Simulation summary

compound; symmetry; system; method; remark; result
CrAl; Imma; neutral antisite Al on the Cr sublattice, calculated in a cell of 36 atoms; r2SCAN; doubtful; "DOS within ~0.4 eV of E_F 0.467 states/eV per atom; spin polarisation in the vicinity of the Fermi level -5.80 %; net spin magnetization integrated over the cell 1.276 Bohr magnetons; maximum local spin moment 2.012 Bohr magnetons"
Pd2AgCu9Sn4; Pm; substitutional Au impurity at the Cu site (site 3 of 9), substituted fraction x = 1/18; SG4; -; DOS within ~0.4 eV of E_F 0.306 states/eV per atom
RuCu3Al8; Pm-3m; substitutional Pd impurity at the Cu site, substituted fraction x = 1/6; r2SCAN+SOC; -; DOS within ~0.4 eV of E_F 0.400 states/eV per atom
Y5Ir3; P63/mcm; substitutional Au impurity at the Ir site, substituted fraction x = 1/12; r2SCAN; -; DOS within ~0.4 eV of E_F 0.707 states/eV per atom
Ti4Mo4C3N5; P3m1; -; MS1; -; DOS within ~0.4 eV of E_F 0.470 states/eV per atom
Ca3Sc3ZnS8; R-3m; substitutional Te impurity at the S site (6-fold site), substituted fraction x = 1/16; PBEsol; -; DOS within ~0.4 eV of E_F 0.214 states/eV per atom
SrCaGa4; F-43m; substitutional Na impurity at the Sr site, 12.5% Na-doped; HISS; doubtful: the k-mesh, or the interpolation on it, may be too coarse; DOS within ~0.4 eV of E_F 0.441 states/eV per atom
TiNb4C4; I4/m; substitutional Si impurity at the C site, substituted fraction x = 1/16; HISS; -; DOS within ~0.4 eV of E_F 0.273 states/eV per atom
Cu3AsSe4; I-42m; substitutional vanadium impurity at the Cu site (site 2 of 2), 16.7% V-doped; HSE06; -; DOS within ~0.4 eV of E_F 0.093 states/eV per atom
ZrTe3 (zirconium tritelluride); P21/m; -; LDA; -; DOS within ~0.4 eV of E_F 0.342 states/eV per atom
Ti3Co5; Pbam; -; PBEsol; -; "DOS within ~0.4 eV of E_F 0.825 states/eV per atom; spin polarisation in the vicinity of the Fermi level -7.29 %; maximum local spin moment 0.188 Bohr magnetons"
Zr3Au3Cu2; P-62m; substitutional Sc impurity at the Zr site, substituted fraction x = 1/9; r2SCAN; -; DOS within ~0.4 eV of E_F 0.812 states/eV per atom
TiTa2WN4; P3m1; substitutional Sb impurity at the Ta site (site 2 of 2), 12.5% Sb-doped; optB88-vdW; -; DOS within ~0.4 eV of E_F 0.232 states/eV per atom
ZrRhGa; Amm2; -; PBEsol; -; DOS within ~0.4 eV of E_F 0.724 states/eV per atom
Co2ZrSi2; I4/mmm; substitutional In impurity at the Co site, substituted fraction x = 1/10; rMS-RPBEl; -; DOS within ~0.4 eV of E_F 0.554 states/eV per atom
AlB2-type chromium diboride; -; substitutional Zr impurity at the Cr site, substituted fraction x = 1/8; r2SCAN+rVV10; -; "DOS within ~0.4 eV of E_F 0.328 states/eV per atom; spin polarisation in the vicinity of the Fermi level 57.77 %; net spin magnetization integrated over the cell 14.14 Bohr magnetons; maximum local spin moment 2.157 Bohr magnetons"
AgCu19; P-1; -; BLYP; -; DOS within ~0.4 eV of E_F 0.276 states/eV per atom
LaRhAl11; P-1; neutral Al vacancy defect (next to 12 Al, 1 La and 1 Rh), calculated in a cell of 26 atoms; r2SCAN-L; -; DOS within ~0.4 eV of E_F 0.409 states/eV per atom
CrPd5P; P4/mmm; neutral Cr vacancy defect, calculated in a cell of 28 atoms; LDA; -; "DOS within ~0.4 eV of E_F 0.663 states/eV per atom; spin polarisation in the vicinity of the Fermi level 59.44 %; net spin magnetization integrated over the cell 9.075 Bohr magnetons; maximum local spin moment 3.118 Bohr magnetons"
Cu4ZnAl3; Pmma; neutral Zn vacancy defect, calculated in a cell of 32 atoms; rMS-RPBEl; -; DOS within ~0.4 eV of E_F 0.218 states/eV per atom
Zr4ZnC2Bi; P-6m2; neutral Zr-on-Bi antisite, 32-atom cell; HSEsol; -; DOS within ~0.4 eV of E_F 0.511 states/eV per atom
La3ZrSb5; P63/mcm; -; r2SCAN; -; DOS within ~0.4 eV of E_F 0.313 states/eV per atom
Hf4W2Al5Sn; P2/m; far configuration; r2SCAN; -; "DOS within ~0.4 eV of E_F 0.543 states/eV per atom; defect pairing energy (negative when pairing is favourable) 0.133 eV"
L12 TiPt3; Pm-3m; Co substituting for Pt, 1 in 24; PBEsol; -; DOS within ~0.4 eV of E_F 0.627 states/eV per atom
Sc4Pb5Ge3; Cm; -; r2SCAN; -; "DOS within ~0.4 eV of E_F 0.502 states/eV per atom; G_VRH 29.82 GPa; modulus of elasticity (Hill average) 77.63 GPa; ω_max(Γ) of the simulation cell 223.1 cm^-1; energy of mixing ΔE_mix (reference states: ScGe2 and ScPb2, both in space group Cmcm) 87.42 meV per atom; Poisson's ratio from the Hill-averaged bulk and shear moduli 0.302"
AgSn2Sb3; Cc; -; HSE06; -; DOS within ~0.4 eV of E_F 0.075 states/eV per atom
La2Sb; P4/nmm; neutral Sb vacancy defect, calculated in a cell of 24 atoms; mTASK; doubtful: the run may have ended in a false, metastable or unconverged electronic or spin state; DOS within ~0.4 eV of E_F 0.894 states/eV per atom
ZrMoSi4C6; Pmm2; neutral Si vacancy defect (site 2 of 4), calculated in a cell of 48 atoms; PBEsol; -; DOS within ~0.4 eV of E_F 0.246 states/eV per atom
MgY2S3; P-3m1; neutral Y interstitial, 24-atom cell; TM; -; DOS within ~0.4 eV of E_F 0.385 states/eV per atom
Fe7NiB4; Amm2; -; PBEsol; -; "DOS within ~0.4 eV of E_F 0.824 states/eV per atom; spin polarisation in the vicinity of the Fermi level -8.15 %; maximum local spin moment 1.889 Bohr magnetons"
Ti7CN6; C2/m; neutral N vacancy (site 1 of 3), 42-atom cell; HSE06; -; DOS within ~0.4 eV of E_F 0.313 states/eV per atom
beta′-Mg9Si5; -; substitutional Ge impurity at the Si site (site 2 of 3), substituted fraction x = 1/10; AM05; -; DOS within ~0.4 eV of E_F 0.131 states/eV per atom